Ba2Sn0.5Zr0.5O4 (No. 139), random solid solution
functional: HSE06
computed energy gap including spin-orbit interaction: 4.99 eV
computed E_g (direct): 5.23 eV
computed band gap bowing parameter: -0.79 eV

Hf0.875Sn0.125O2 (No. 14), random solid solution
functional: HSE06
computed energy gap including spin-orbit interaction: 5.20 eV

Sc1.8In0.2Si2O7 (No. 12), random solid solution
functional: HSE06
computed energy gap including spin-orbit interaction: 6.31 eV
computed band gap bowing parameter: 3.11 eV

Ba4Nb1.25Ta0.75O9 (No. 176), random solid solution
functional: HSE06
computed energy gap including spin-orbit interaction: 5.27 eV
computed band gap bowing parameter: 0.23 eV